Simulation summary

Q: What does DFT (r2SCAN) give for PtAg$_3$ (space group Pm$\bar{3}$m, No. 221) (at 4 GPa)?
A: The mean atomic volume is 16.2 Å³ per atom.

Task: estimate the DFT-PBEsol result for TaNbV$_3$ (space group Cm, No. 8) (at 6 GPa) (remark: without LO-TO splitting).
Answer: highest Γ-point phonon frequency 241 cm-1

Task: estimate the DFT-PBEsol result for CaLiScIn (space group F$\bar{4}$3m, No. 216) (on the lattice of CaMgScIn).
Answer: N(E) within ~0.2 eV of E$_F$ 0.733 states/eV per atom and avg. Fermi velocity v$_F$ 3.014 10⁵ m/s

Task: estimate the DFT-PBEsol result for Na$_2$CdSiS$_2$Se$_2$ (space group Fmm2, No. 42).
Answer: formation enthalpy -0.79 eV per atom

Q: What does rev-vdW-DF2 give for Cd$_5$MgS$_4$Se$_2$ (space group Pmm2, No. 25) (remark: doubtful: it includes the strain energy of another functional's geometry)?
A: The formation enthalpy is -0.78 eV per atom.

Q: What does vdW-DF2 give for ScHfZr$_3$ (space group Cm, No. 8) (+2.4% biaxial strain in the (001) plane)?
A: The mean atomic volume is 24.7 Å³ per atom.

Task: estimate the DFT (r2SCAN) result for NaTlSe$_2$ (space group R3m, No. 160).
Answer: formation enthalpy -0.63 eV per atom

Q: What does DFT (r2SCAN) give for Be$_2$HgZnTe$_4$ (space group Cm, No. 8) (remark: doubtful)?
A: The electron effective mass m* is 0.23 m0.

Q: What does OFR2 give for CaSnSeTe (space group Pmm2, No. 25) (on the lattice of SrSnSeTe)?
A: The theoretical VBM–CBM gap is 0.43 eV.

Q: What does WC give for FeCo2AlC (space group P4/mmm) (-2% biaxial strain in the (100) plane)?
A: The N(E) within ~0.2 eV of E$_F$ is 0.742 states/eV per atom, the spin polarisation near the Fermi level is -35.97 % and the max. atomic spin moment m$_s$ is 0.447 μ_B.

Task: estimate the EAM (force field) result for PdNi$_2$ (space group Fmmm, No. 69).
Answer: mean atomic volume 12.4 Å³ per atom

Q: What does HSE12 give for Cd$_4$SnGeO$_8$ (space group C2/m, No. 12) (+0.5% biaxial strain in the (010) plane)?
A: The theoretical E$_g$^dir is 2.380 eV, the E$_{strained}$ − E$_{unstrained}$ is 0.460 meV per atom and the mean in-plane stress σ$_∥$ (positive = tensile) is 1.117 GPa.